r2SCAN+rVV10 run on Cmc21 K2Se3(100) on P3121 Te(10-10) finished: work of separation = 0.35 J/m2, shortest interfacial contact distance = 2.96 angstrom, interface dipole barrier = 0.24 eV
r2SCAN+rVV10 with HSE06 band edges run on Imma SiB3(110) on Fd-3m Ge(110) finished: valence band offset Ev(film) − Ev(substrate) = -1.09 eV, conduction band offset Ec(film) − Ec(substrate) = 0.42 eV